Formula	Symmetry	Functional	Surface energy per unit area [J/m2]	measured
elemental magnesium(211) slab	P4₁32	r²SCAN+rVV10	0.81	Mg (P63/mmc): mean surface energy = 0.79 J/m²
NaSr₂AlP₃(111) slab	C2/m	r²SCAN+rVV10	0.83	-
Rh₂Ge₃(0001) slab	P6₃/mmc	r2SCAN	0.99	-
Ba₃O₂Br(100) slab	P2₁/m	r2SCAN	0.24	-